Calculations on YZr₃ [Pmm2] with r²SCAN (remark: doubtful: the average over energy may be far from the value at the Fermi level itself, and can even change the other way) yield a density of states within about 0.2 eV of the Fermi level of 0.834 states/eV per atom and a mean Fermi velocity of 2.736 10⁵ m/s.
With PET-OMat-S (machine-learned potential), we obtain for ScIn2YN4 [C2/m] a lowest optical phonon at the zone centre (negative if imaginary) of 113.0 cm⁻¹.
With PBEsol, we obtain for Na₄H₃F [I4/mmm] a hole mass (harmonic mean over directions) of 1.401 m_e, a shear modulus (Hill average) of 22.20 GPa, a Young's modulus (Hill average) of 52.94 GPa, an elastic constant C11 of 57.00 GPa and an elastic constant C12 of 15.28 GPa.
Calculations on Ba₆Bi₃IBr₂ [C2/m] with HSE06 yield a calculated smallest direct gap of 1.571 eV and a hole mass (harmonic mean over directions) of 0.549 m_e.
Calculations on Nd₂BiO₂ [I4/mmm] with HSE06 yield a magnetic moment of 1.3 μB/atom.
Calculations on CoFeO₃ [R3c] with rVV10 yield a calculated smallest direct gap of 0.237 eV.
With PBEsol, we obtain for SrCaAuP [F-43m] an electron effective mass of 0.13 m_e.
Calculations on W₃Mo [P4/mmm] with PET-OMAD-S (machine-learned potential) yield a shear modulus (Hill average) of 113.0 GPa, a Young's modulus (Hill average) of 299.6 GPa, an elastic constant C11 of 436.9 GPa, an elastic constant C12 of 210.8 GPa, an elastic constant C13 of 211.3 GPa and an elastic constant C33 of 439.8 GPa.
Calculations on CoNiIn₂ [P4/mmm] with PBEsol yield a lowest optical phonon at the zone centre (negative if imaginary) of 114.0 cm⁻¹.
With r²SCAN, we obtain for Rb₃AsO₄ [P6₃] (remark: without LO-TO splitting) a highest zone-center phonon of 801 cm-1.
Calculations on VS₂ [R3̄m] with PBEsol+SOC yield a density of states within about 0.2 eV of the Fermi level of 0.626 states/eV per atom, a largest spin moment on one atom of 0.465 μB and a largest orbital moment on one atom, in size of 0.005 μB.
Calculations on Mn₂As [P4/nmm] (+3% strain along [100], no Poisson relaxation) with PBEsol+DMFT yield a largest lasting moment of a d shell in the paramagnet of 3.731 μB and a largest instantaneous moment of a d shell of 3.845 μB.